We ran GGA-PBEsol on the (110) surface of Zr4FeCu3 [P4/mmm] (9.0 Å film) and found that its average nearest-neighbor distance ⟨dNN⟩ is 2.621 angstrom, its slab thickness d between the centres of the outermost atoms is 6.852 angstrom and its shortest interatomic distance is 2.499 angstrom.

We ran GGA-PBEsol on a (110) slab of ordered Hf0.8Zr0.2Fe [P4/mmm] (film thickness 8.8 Å) and found that its average nearest-neighbor distance ⟨dNN⟩ is 2.604 angstrom, its slab thickness d between the centres of the outermost atoms is 6.792 angstrom and its shortest interatomic distance is 2.541 angstrom.

When the (010) surface of Cu3GeO4 [Pmn21] (10.9 Å film) is calculated with r²SCAN, the average nearest-neighbor distance ⟨dNN⟩ is 1.829 angstrom, the slab thickness d between the centres of the outermost atoms is 9.435 angstrom and the shortest interatomic distance is 1.755 angstrom.

We ran r²SCAN on a (110) slab of half-Heusler HfRhAs [F-43m] (film thickness 6.4 Å) and found that its average nearest-neighbor distance ⟨dNN⟩ is 2.550 angstrom, its slab thickness d between the centres of the outermost atoms is 4.404 angstrom and its shortest interatomic distance is 2.503 angstrom.

When a (001) slab of Ti3Ga2N [P4_132] (film thickness 10.2 Å) is calculated with r²SCAN, the average nearest-neighbor distance ⟨dNN⟩ is 2.198 angstrom, the slab thickness d between the centres of the outermost atoms is 9.501 angstrom and the shortest interatomic distance is 1.868 angstrom.

We ran GGA-PBEsol on a (010) film of Cs4RuO4 (around 13 Å in thickness, indices relative to the ordered structure's axes, outermost O exchanged for S) and found that its average nearest-neighbor distance ⟨dNN⟩ is 2.381 angstrom, its thickness between the outermost atoms is 13.69 angstrom and its dNN between a substituted site and the rest of the film is 2.257 angstrom.

We ran r²SCAN on a (11-20) slab of LaAuSi [P-6m2] (film thickness 8.6 Å) and found that its average nearest-neighbor distance ⟨dNN⟩ is 2.681 angstrom, its slab thickness d between the centres of the outermost atoms is 6.503 angstrom and its shortest interatomic distance is 2.463 angstrom.

We ran GGA-PBEsol on a (10-11) slab of Fe2Co3 [R-3m] (film thickness 8.5 Å) (remark: not the ground state) and found that its average nearest-neighbor distance ⟨dNN⟩ is 2.397 angstrom, its slab thickness d between the centres of the outermost atoms is 7.884 angstrom and its shortest interatomic distance is 2.354 angstrom.

We ran r²SCAN on a (10-11) slab of HfAuN [R-3m] (film thickness 12.1 Å) and found that its average nearest-neighbor distance ⟨dNN⟩ is 2.303 angstrom, its slab thickness d between the centres of the outermost atoms is 11.04 angstrom and its shortest interatomic distance is 2.028 angstrom.

When a (100) slab of RuIr2Co [I4/mmm] (film thickness 7.5 Å) is calculated with GGA-PBEsol (remark: doubtful), the average nearest-neighbor distance ⟨dNN⟩ is 2.538 angstrom, the slab thickness d between the centres of the outermost atoms is 5.484 angstrom and the shortest interatomic distance is 2.503 angstrom.

We ran GGA-PBEsol on a (010) slab of Ba3In4Ge2 [C2/m] (film thickness 4.8 Å) and found that its average nearest-neighbor distance ⟨dNN⟩ is 2.865 angstrom, its slab thickness d between the centres of the outermost atoms is 3.422 angstrom and its shortest interatomic distance is 2.689 angstrom.

When a (10-10) slab of Sc6PtTe2 [P-62m] (film thickness 20.1 Å) is calculated with r²SCAN, the average nearest-neighbor distance ⟨dNN⟩ is 2.838 angstrom, the slab thickness d between the centres of the outermost atoms is 18.11 angstrom and the shortest interatomic distance is 2.601 angstrom.

We ran HSE06 on a (001) slab of SrSeO3 [P2_1/m] (film thickness 6.2 Å) and found that its average nearest-neighbor distance ⟨dNN⟩ is 1.876 angstrom, its slab thickness d between the centres of the outermost atoms is 4.541 angstrom and its shortest interatomic distance is 1.672 angstrom.

When a (100) slab of Mn2Fe [C2/m] (film thickness 13.0 Å) is calculated with GGA-PBEsol (remark: doubtful), the average nearest-neighbor distance ⟨dNN⟩ is 2.375 angstrom, the slab thickness d between the centres of the outermost atoms is 11.86 angstrom and the shortest interatomic distance is 2.355 angstrom.

We ran HSE06 on a (010) slab of SrO2 [C2/c] (film thickness 3.8 Å) and found that its average nearest-neighbor distance ⟨dNN⟩ is 1.770 angstrom, its slab thickness d between the centres of the outermost atoms is 1.858 angstrom and its shortest interatomic distance is 1.460 angstrom.

When the (101) surface of Ti4CoBi2 [I4/mcm] (4.4 Å film) is calculated with GGA-PBEsol, the average nearest-neighbor distance ⟨dNN⟩ is 2.443 angstrom, the slab thickness d between the centres of the outermost atoms is 3.872 angstrom and the shortest interatomic distance is 2.208 angstrom.

We ran r²SCAN on a (11-20) slab of RbMnVBr6 [P312] (film thickness 6.7 Å) and found that its average nearest-neighbor distance ⟨dNN⟩ is 2.549 angstrom, its slab thickness d between the centres of the outermost atoms is 6.144 angstrom and its shortest interatomic distance is 2.368 angstrom.

We ran GGA-PBEsol on a (11-20) film of TaTiSi2 (roughly 7 Å in thickness, a {110} face of the cubic parent, outermost silicon substituted with germanium) and found that its average nearest-neighbor distance ⟨dNN⟩ is 2.497 angstrom, its thickness between the outermost atoms is 6.065 angstrom and its dNN between a substituted site and the rest of the film is 2.601 angstrom.

When a (110) slab of ZrNiB4 [Cmmm] (film thickness 11.2 Å) is calculated with r²SCAN, the average nearest-neighbor distance ⟨dNN⟩ is 1.907 angstrom, the slab thickness d between the centres of the outermost atoms is 9.950 angstrom and the shortest interatomic distance is 1.663 angstrom.

We ran r²SCAN on a (11-20) slab of CsO3Cl [R3m] (film thickness 12.7 Å) and found that its average nearest-neighbor distance ⟨dNN⟩ is 1.824 angstrom, its slab thickness d between the centres of the outermost atoms is 11.82 angstrom and its shortest interatomic distance is 1.483 angstrom.

When the (11-20) surface of LaYCu2O4 [P-3m1] (9.2 Å film) is calculated with HSE06, the average nearest-neighbor distance ⟨dNN⟩ is 1.920 angstrom, the slab thickness d between the centres of the outermost atoms is 7.513 angstrom and the shortest interatomic distance is 1.795 angstrom.

When the (010) surface of TlF [Pmmn] (13.3 Å film) is calculated with HSE06, the average nearest-neighbor distance ⟨dNN⟩ is 2.492 angstrom, the slab thickness d between the centres of the outermost atoms is 10.82 angstrom and the shortest interatomic distance is 2.458 angstrom.

When a (11-20) slab of MnHgTe2 [R-3m] (film thickness 3.8 Å) is calculated with GGA-PBEsol, the average nearest-neighbor distance ⟨dNN⟩ is 2.681 angstrom, the slab thickness d between the centres of the outermost atoms is 3.216 angstrom and the shortest interatomic distance is 2.671 angstrom.

When the (11-20) surface of InGaZnO4 [R3m] (8.3 Å film) is calculated with r²SCAN, the average nearest-neighbor distance ⟨dNN⟩ is 1.946 angstrom, the slab thickness d between the centres of the outermost atoms is 6.828 angstrom and the shortest interatomic distance is 1.849 angstrom.